According to r2SCAN ΔSCF on r2SCAN+rVV10 geometries, an O atom (in C2H5O3Zn; bonded to O and Zn) of the adsorbed product of the step O-ZnEt* + O3 → O-Zn(OOOEt)* (earlier: ZnEt2 binds at O-H and loses Et as C2H6) on hydroxylated wurtzite ZnO(0001), with 5.6 bridging OH per nm² (coverage 0.92 per nm²) (remark: its lab check passed, but had no case like this; the slab has an unscreened polarization field; the product may have lower forms) has an O 1s core-level shift from the substrate line (final-state part only) of 0.92 eV.